First-principles data

CuPtBa2 in #38 | MACE-MPA-0 (machine-learned potential) | bulk modulus: 30 GPa
AlMoTi2N2 in #44 | DFT-PBEsol | bulk modulus: 200 GPa
GaNi2Ta in #123 | PET-OMat-S (machine-learned potential) | bulk modulus: 180 GPa
ScBaSe2 in #166 | DFT-HSE06 | bulk modulus: 60 GPa
AlBaSiF in #129 | DFT-PBEsol | bulk modulus: 54 GPa
ordered Mg0.5Zn0.5La2 in #123 | PET-MAD-S 1.6 (machine-learned potential) | bulk modulus: 30 GPa
Ga3InBa in #119 | PET-MAD-S 1.6 (machine-learned potential) | bulk modulus: 46 GPa
ordered In0.25Al0.75Te in #186 | rVV10 | bulk modulus: 25 GPa
SrSbPO6 in #149 | DFT-PBEsol | bulk modulus: 120 GPa
AlZnSm2 in #123 | PET-OMat-S (machine-learned potential) | bulk modulus: 55 GPa
CdNiC2O6 in R-3 | SevenNet-0 (machine-learned potential) | bulk modulus: 100 GPa
AlB3PNAs2 in #8 | GFN1-xTB (tight binding) | bulk modulus: 136 GPa